Calculated properties

| crystal | space group | functional | remark | result |
|---|---|---|---|---|
| Ba₃Hf₂ZrO₉ | P3̄m1, #164 | r2SCAN | - | highest polar longitudinal frequency 791 cm-1 |
| BaAg2GeSe3S | Cm | r2SCAN+rVV10 | has imaginary modes; without LO-TO splitting | highest zone-center phonon frequency 377 cm⁻¹ |